Calculated properties

Crystal	Space group	Theory	Remark	Formation enthalpy [eV atom⁻¹]
CaGaAl	P63/mmc	optB88-vdW	doubtful: it includes the strain energy of another functional's geometry	-0.47
AuSnBi	F-43m	BEEF-vdW	-	-0.02
CdPbCl₆	R3̄	r²SCAN	-	-0.97
Ti₅W₄Ir	P4/mmm	HSE06	-	-0.11